DFT results

| Compound | Symmetry | System | Method | Remark | Result |
|---|---|---|---|---|---|
| CdI2-type silicon disulfide | P-3m1 | at 4 GPa | M06-2X | - | computed direct band gap 5.170 eV |
| alpha-Bi2SeO5 | - | +3.6% shear strain between [001] and [100] | r2SCAN+D3(BJ) | doubtful | electron effective mass 0.69 m_e |
| Y4AsN2Se | P2/m | - | GGA-PBEsol | - | Debye temperature from elastic wave velocities 436.6 K |
| tetragonal TiNbPd8 | P4/m | - | r²SCAN | - | cell length a 6.264 Å; unit-cell edge length c 3.844 Å; mass per unit volume 10.92 g/cm³; nearest-neighbor distance averaged over all atoms 2.745 Å; distance from titanium to the closest atom in its first coordination shell 2.738 Å; longest Ti–neighbour distance in the first coordination sphere 2.810 Å |